First-principles data

InGaO₃ [R3̄], point defect Ga(In) (q = 0), 40-atom supercell
functional: PBEsol
mean outward shift of the defect site's first shell of neighbours: -0.110 Å
largest shift of a host atom: 0.155 Å

InGaSeTe [Cm], 2D sheet, 1-layer slab
functional: LDA
remark: doubtful
ionization potential: 5.53 eV

SnSiO₄ [P4̄2₁m], (100) face, 6.8 Å thick
functional: LDA
electron affinity: 6.11 eV

InGaAlAs₃ [Imm2]
functional: PBE
remark: doubtful: it includes the strain energy of another functional's geometry
formation energy: -0.34 eV per atom

InGa2Al3P6 [Cm]
functional: PBE+D3(BJ)
remark: doubtful: it includes the strain energy of another functional's geometry
energy of mixing from GaAlP2 and InAlP2 in the R3m structure: -1.970 meV/atom

beta-Si₃N₄ [P6₃/m], (0001) face, 4.4 Å thick
functional: HSE06
calculated band gap: 2.51 eV
experiment: bulk Si3N4 (amorphous): band gap 5.0 eV (approximate value)

SnPt₂Se₆ [P3̄m1]
functional: LDA
density of states within about 0.4 eV of the Fermi level: 0.174 states/eV per atom

ScTiCN [R3m]
functional: PBE
calculated band gap: 0.00 eV

Mo₃NbS₈ [P6̄m2]
functional: optB88-vdW
density of states within about 0.4 eV of the Fermi level: 0.188 states/eV per atom

In3P2As [Imm2], (100) surface, 8.3 Å film
functional: HSE06@PBE
electron affinity: 3.63 eV

1T-HfS₂, 2D sheet, 2-layer
functional: HSE06@PBE
electron affinity: 4.83 eV

rock-salt MgS [Fm3̄m], (001) face, 7.8 Å thick
functional: RPBE+D3
ionization potential: 5.49 eV